Calculated properties

diffusion of zirconium along the Σ3 (112)[1-10] symmetrical tilt grain boundary in face-centered cubic copper
functional: RPBE
remark: the same calculation in r2SCAN missed its lab check
ΔE$_{sub}$ of Zr relative to the most stable Zr state there: 0.00 eV
energy of the Zr_Cu–v_Cu pair above the most favourable Zr configuration there: 0.33 eV
relative energy of the Zr interstitial or interstitialcy, referenced to the most stable Zr state there: 0.92 eV

Zr diffusion along the coincidence interface of Cu(001) with TiN(001), matched at 13:9 surface cells, rotated by 33.7°, TiN strained by 1.5% and 1.5%
functional: r2SCAN
remark: this method missed its lab check; an idealized interface
ΔE$_{sub}$ of Zr relative to the most stable Zr state there: 0.00 eV
energy of the Zr_Cu–v_Cu pair above the most favourable Zr configuration there: 0.01 eV
relative energy of the Zr interstitial or interstitialcy, referenced to the most stable Zr state there: 0.17 eV